Computed values

Compound; Space group; Functional; Result
Hf2NCl2; R-3m; r2SCAN+rVV10; "mass density 8.73 g/cm³; cohesive energy per atom 6.02 eV atom⁻¹; electronic DOS g(EF) 0.19 per eV per atom"
PbMg4CaGe2; P4/mmm; DFT-r2SCAN; net spin moment 0.0 μ_B/atom